Zn₂Sn₂SiGeO₁₀ (C2, no. 5)
functional: DFT-LDA
remark: doubtful: it includes the strain energy of another functional's geometry
mixing energy relative to ZnSnGeO₅ and ZnSnSiO₅ in the C2/c structure: 4.003 meV atom⁻¹